Simulation summary

crystal  case  theory  remark  length of the activated jump [Å]  greatest start-to-end displacement of an atom of the glass matrix in the activated hop [Å]  single-jump E_a from the less stable side (coarser settings) [eV]  saddle-point energy of that single hop relative to its lower-energy endpoint (lower-precision settings) [eV]
amorphous SiO2  one Ar atom, at one cell's bottleneck, in a ring of 9 Si and 9 O atoms, centred 2.57 Å from the nearest atom of the undisturbed glass, closest contact Ar to O 2.78 Å  r²SCAN+rVV10  a learned potential made the glass  3.6  0.2  0.14  0.36
porous OSG low-k dielectric (SiCOH) with Si:CH3 = 3:2 (represented by Si27C18O45H54)  one NH3 molecule, one amorphous cell, at the diffusion path's bottleneck, nearest atom 2.45 Å from its center in the gas-free matrix, minimum penetrant–matrix distance H–H 2.29 Å  r²SCAN+rVV10  the glass is a bond-switching model; the top is approximate, as no saddle converged  6.1  0.2  0.01  0.19